Calculated properties

Task: estimate the r2SCAN+U shifted to the HSE06 gap result for NiAgLi2F6 (P1, no. 1).
Answer: static refractive index n(0) 1.68, optical permittivity ε_opt 2.81, refractive index n (λ = 589 nm) 1.81, long-wavelength Δn 0.227, 589 nm birefringence 0.349 and lowest photon energy with direct absorption coefficient α_dir ≥ 1 μm⁻¹ 2.48 eV

Q: What does r2SCAN+rVV10 shifted to the HSE06 gap give for Pu2MgCs2S6 (C2/m, no. 12)?
A: The static refractive index n(0) is 2.27, the optical permittivity ε_opt is 5.15, the refractive index n (λ = 589 nm) is 2.62, the long-wavelength Δn is 0.341, the 589 nm birefringence is 0.959 and the lowest photon energy with direct absorption coefficient α_dir ≥ 1 μm⁻¹ is 1.98 eV.

Task: estimate the r2SCAN+rVV10 shifted to the HSE06 gap result for PbCs4Cl6 (R-3c, no. 167).
Answer: static refractive index n(0) 1.72, optical permittivity ε_opt 2.95, refractive index n (λ = 589 nm) 1.75, long-wavelength Δn 0.010, 589 nm birefringence 0.011 and V_d 31

Q: What does r2SCAN shifted to the HSE06 gap give for Tl3KF6 (P21/c, no. 14)?
A: The static refractive index n(0) is 1.71, the optical permittivity ε_opt is 2.91, the refractive index n (λ = 589 nm) is 1.74, the long-wavelength Δn is 0.017, the 589 nm birefringence is 0.019 and the V_d is 27.

Q: What does r2SCAN+rVV10 shifted to the HSE06 gap give for AlCeBaS4 (P21/m, no. 11)?
A: The static refractive index n(0) is 2.15, the optical permittivity ε_opt is 4.61, the refractive index n (λ = 589 nm) is 2.21, the long-wavelength Δn is 0.044, the 589 nm birefringence is 0.041 and the V_d is 24.

Q: What does r2SCAN shifted to the HSE06 gap give for chalcopyrite silver indium sulfide?
A: The static refractive index n(0) is 2.47, the optical permittivity ε_opt is 6.10, the refractive index n (λ = 589 nm) is 2.66, the long-wavelength Δn is 0.025, the 589 nm birefringence is 0.124 and the lowest photon energy with direct absorption coefficient α_dir ≥ 1 μm⁻¹ is 1.58 eV.
Experiment gives it a refractive index of 2.5 (chalcopyrite).

Task: estimate the r2SCAN+U shifted to the HSE06 gap result for FeCsF4 (Pmma, no. 51).
Answer: static refractive index n(0) 1.56, optical permittivity ε_opt 2.43, refractive index n (λ = 589 nm) 1.58, long-wavelength Δn 0.028, 589 nm birefringence 0.031 and V_d 44

Q: What does r2SCAN shifted to the HSE06 gap give for NpK5O5 (C2, no. 5)?
A: The static refractive index n(0) is 1.73, the optical permittivity ε_opt is 3.01, the refractive index n (λ = 589 nm) is 1.85, the long-wavelength Δn is 0.049, the 589 nm birefringence is 0.165 and the lowest photon energy with direct absorption coefficient α_dir ≥ 1 μm⁻¹ is 2.14 eV.

Q: What does r2SCAN+rVV10 shifted to the HSE06 gap give for In2S3 (C2/m)?
A: The static refractive index n(0) is 2.50, the optical permittivity ε_opt is 6.23, the refractive index n (λ = 589 nm) is 2.73, the long-wavelength Δn is 0.223, the 589 nm birefringence is 0.364 and the lowest photon energy with direct absorption coefficient α_dir ≥ 1 μm⁻¹ is 1.83 eV.
Measurements on In2S3 (I41/amd) find an electronic permittivity of 6.5. Measurements on In2S3 (γ, P-3m1) find a refractive index of 3.06 (300 K, As-doped).

Task: estimate the r2SCAN+U shifted to the HSE06 gap result for ULuBa2O6 (I4/m, no. 87).
Answer: static refractive index n(0) 2.00, optical permittivity ε_opt 4.02, refractive index n (λ = 589 nm) 2.04, long-wavelength Δn 0.020, 589 nm birefringence 0.021 and V_d 37

Task: estimate the r2SCAN+U shifted to the HSE06 gap result for Cu2NiF9 (C2).
Answer: static refractive index n(0) 1.94, optical permittivity ε_opt 3.78, refractive index n (λ = 589 nm) 2.10, long-wavelength Δn 0.035, 589 nm birefringence 0.048 and V_d 7.3

Q: What does r2SCAN shifted to the HSE06 gap give for In4MgCaS8 (R3m, no. 160)?
A: The static refractive index n(0) is 2.44, the optical permittivity ε_opt is 5.94, the refractive index n (λ = 589 nm) is 2.67, the long-wavelength Δn is 0.024, the 589 nm birefringence is 0.022 and the lowest photon energy with direct absorption coefficient α_dir ≥ 1 μm⁻¹ is 1.93 eV.

Q: What does r2SCAN+rVV10 shifted to the HSE06 gap give for TaHgI6 (C2/m, no. 12)?
A: The static refractive index n(0) is 3.28, the optical permittivity ε_opt is 10.7, the long-wavelength Δn is 1.868, the 589 nm birefringence is 2.885, the lowest photon energy with direct absorption coefficient α_dir ≥ 1 μm⁻¹ is 1.25 eV and the theoretical E_onset − E_g is 0.05 eV.

Q: What does r2SCAN+rVV10 shifted to the HSE06 gap give for CdK2I2F2 (I4/mmm, no. 139)?
A: The static refractive index n(0) is 1.81, the optical permittivity ε_opt is 3.28, the refractive index n (λ = 589 nm) is 1.85, the long-wavelength Δn is 0.151, the 589 nm birefringence is 0.178 and the V_d is 26.

Q: What does r2SCAN shifted to the HSE06 gap give for lanthanum fluoride selenide (P63/mmc, no. 194)?
A: The static refractive index n(0) is 2.37, the optical permittivity ε_opt is 5.59, the refractive index n (λ = 589 nm) is 2.51, the long-wavelength Δn is 0.090, the 589 nm birefringence is 0.115 and the lowest photon energy with direct absorption coefficient α_dir ≥ 1 μm⁻¹ is 2.66 eV.

Task: estimate the r2SCAN+rVV10 shifted to the HSE06 gap result for AuMgCsSe2 (Cmme, no. 67).
Answer: static refractive index n(0) 2.26, optical permittivity ε_opt 5.10, refractive index n (λ = 589 nm) 2.38, long-wavelength Δn 0.084, 589 nm birefringence 0.093 and V_d 13